NaO<sub>2</sub>Cl(100) [C2/c], t<sub>film</sub> = 11.6 Å / DFT (LDA) / ionisation energy: 5.34 eV